Relaxed structures from a DFT study of Ca on Hf's site next to N on O's site in HfO2 (P21/c); on the O site with 3 Hf at 2.04 to 2.14 Å

They can include metastable forms, forms that only their symmetry keeps from distorting, and reference structures, such as a clean host or a free molecule. Many lattices were held, and may come from another functional. Learned potentials proposed many of the starting structures, and made any amorphous part.

A supercell with the defect (1 Ca, 47 Hf, 1 N and 95 O atoms, charge +3), relaxed in r2SCAN:
144
Lattice="-4.2489 10.3633 -5.2169 4.2489 10.3633 5.2169 11.0918 -5.1816 -5.2374" pbc="T T T"
Ca 7.691 5.285 -8.931
O 6.065 6.541 -7.819
O 6.535 3.77 -7.689
O 6.596 9.045 -7.719
O 8.764 6.695 -7.266
O 8.535 11.147 -7.118
O 8.468 0.897 -7.046
O 3.316 6.033 -7.035
Hf 5.021 4.923 -6.755
Hf 5.028 10.138 -6.751
Hf 7.264 2.388 -6.325
Hf 2.17 7.549 -6.328
Hf 6.989 7.556 -6.261
O 8.901 8.651 -6.154
O 9.029 -1.723 -6.034
O 3.848 3.463 -5.989
O 8.962 3.613 -6.044
O 3.905 8.617 -6.017
O -1.199 8.679 -6.003
O 5.724 1.247 -5.368
O 10.832 6.418 -5.368
O 0.626 11.648 -5.365
O 10.816 1.263 -5.331
O 0.613 6.437 -5.342
O 5.623 6.389 -5.261
O 5.722 11.589 -5.35
O 10.878 11.61 -5.332
O 6.193 3.913 -5.1
O 1.122 9.12 -5.126
O 6.183 9.069 -5.102
O 8.043 6.818 -4.573
O 8.066 12.009 -4.495
O 8.051 1.732 -4.446
O 2.905 6.887 -4.401
O 2.918 12.091 -4.439
Hf 9.735 2.846 -4.164
Hf -0.123 13.164 -4.177
Hf 9.763 -2.409 -4.142
Hf 4.629 2.784 -4.14
Hf 9.771 7.91 -4.107
Hf -0.442 7.997 -4.119
Hf 4.602 7.951 -4.083
Hf 4.66 13.157 -4.141
Hf 9.729 13.174 -4.147
Hf 6.872 0.208 -3.752
Hf 11.852 0.221 -3.715
Hf 1.737 5.385 -3.718
Hf 6.849 5.371 -3.689
Hf 12.002 5.371 -3.707
Hf 1.822 10.535 -3.718
Hf 6.858 10.566 -3.707
Hf 11.98 10.581 -3.708
Hf 6.842 15.751 -3.715
O 8.585 -0.878 -3.451
O 8.569 9.418 -3.497
O 8.559 4.298 -3.403
O 3.5 9.484 -3.398
O -1.452 9.562 -3.372
O 8.53 14.637 -3.423
O 3.487 14.681 -3.441
O 3.4 4.207 -3.322
O -1.897 13.833 -3.179
O 5.31 1.324 -2.751
O 0.304 11.664 -2.774
O 10.401 11.653 -2.766
O 10.416 1.339 -2.75
O 0.189 6.501 -2.712
O 5.263 6.478 -2.682
O 10.417 6.494 -2.743
O 5.291 11.675 -2.735
O 5.276 16.885 -2.742
O 0.677 14.296 -2.568
O 5.799 -1.331 -2.523
O 5.766 3.843 -2.504
O 10.888 3.842 -2.531
O 0.626 3.862 -2.54
O 0.787 8.987 -2.464
O 5.792 9.005 -2.5
O 10.902 8.998 -2.536
O 5.773 14.194 -2.515
N -1.604 13.071 -1.968
O 7.63 11.241 -1.865
O 7.613 0.863 -1.849
O 2.498 6.002 -1.812
O 7.635 6.086 -1.846
O 12.752 6.056 -1.84
O 2.516 11.221 -1.788
O 2.501 16.437 -1.809
O 2.494 0.932 -1.722
Hf 9.34 10.142 -1.569
Hf 4.226 -0.206 -1.548
Hf -0.942 4.986 -1.527
Hf 4.209 4.959 -1.517
Hf 9.339 4.96 -1.532
Hf -0.744 10.083 -1.543
Hf 4.226 10.138 -1.504
Hf 4.226 15.336 -1.534
Hf -0.767 15.495 -1.479
Hf 6.492 2.373 -1.158
Hf 1.246 2.465 -1.224
Hf 11.547 2.359 -1.112
Hf 1.35 7.492 -1.072
Hf 11.568 7.545 -1.103
Hf 6.447 7.564 -1.094
Hf 1.32 12.729 -1.102
Hf 6.42 12.717 -1.102
Hf 1.359 17.99 -1.063
O 8.171 3.452 -0.83
O 13.207 3.468 -0.844
O 3.048 8.601 -0.789
O 8.155 8.668 -0.821
O 2.996 13.849 -0.826
O 2.977 3.444 -0.534
O -0.107 1.367 -0.149
O 4.883 6.426 -0.092
O 9.991 6.435 -0.13
O 4.854 11.617 -0.125
O 0.139 19.379 0.012
O 0.266 3.941 0.108
O 10.473 3.893 0.084
O 5.451 3.955 0.071
O 0.271 9.069 0.104
O 5.355 9.107 0.112
O 10.487 9.103 0.072
O 0.143 14.267 0.073
O 5.329 14.279 0.091
O 2.13 6.721 0.797
O 7.209 6.941 0.787
O 12.325 6.86 0.775
O 7.177 12.042 0.784
O 2.04 12.079 0.775
O 2.062 17.303 0.831
Hf 3.752 13.168 1.041
Hf 3.792 7.976 1.074
Hf 8.924 8.015 1.067
Hf 6.084 5.459 1.518
Hf 5.996 10.57 1.516
O 2.604 9.451 1.813
O 7.715 9.498 1.823
O 2.579 14.665 1.802
O 4.42 6.516 2.513
O 4.427 11.704 2.453
O 4.939 9.037 2.695
Hf 3.371 10.133 3.7
